| crystal | space group | system | functional | remark | formation energy per atom [eV/atom] |
|---|---|---|---|---|---|
| Sr₂ScNbO₆ | I4/m, #87 | - | revPBE | doubtful: it includes the strain energy of another functional's geometry | -2.96 |
| Ti₂FePt₃ | R3̄m, #166 | - | MACE-MPA-0 (machine-learned potential) | - | -0.52 |
| Mg₃Pb₅O₈ | Imm2, #44 | - | vdW-DF-C09 | doubtful: it relaxed to a cell whose proportions differ from the given one's by over 8% | -1.64 |
| FePt₃B₄ | Cm, #8 | - | DFT (PBE) | doubtful: it includes the strain energy of another functional's geometry | 0.02 |
| Pb6SSe2Te3 | C2/m | - | DFT (PBE) | - | -0.48 |
| In₂GeSiO₇ | Cm, #8 | - | DFT (PBEsol) | - | -2.02 |
| ordered Ga₀.₅Al₀.₅N | P3m1, #156 | P3m1 order with 33% unlike pairs | DFT (PBE) | - | -0.93 |
| ordered Si₀.₅Ge₂.₅P₄ | Pm, #6 | - | DFT (PBE) | - | 0.19 |
| MgCd2SSe2 | Imm2 | - | AM05 | - | -0.80 |
| Zr3HfSe8 | Pmm2 | - | PBE+D3(BJ) | - | -1.20 |
| K₃Co₂Cl₇ | I4/mmm, #139 | - | PET-OMat-S (machine-learned potential) | - | -1.40 |
| Cs₂PbTe₃ | Cmcm, #63 | - | DFT (PBE) | doubtful: it includes the strain energy of another functional's geometry | -0.76 |